First-principles data

Calculations on trigonal Ba3CeRe2N8 [No. 164] with r²SCAN yield an average Bader volume of Ba of 25.0 Å³, an average Bader volume of Ce of 16.1 Å³, an average Bader volume of Re of 12.7 Å³ and an average Bader volume of N of 16.9 Å³.